ωB97M-V/SMD//B3LYP-D4 with no outer waters gives [In(C₆H₄O₂)₃]³⁻(aq) (distorted octahedral, singlet, ligand bound by 6 phenolic O; ligand, in any protonation state: catecholate) an IAO charge on In of 1.44 e and a mean intrinsic atomic orbital charge per catecholate ligand of -1.48 e.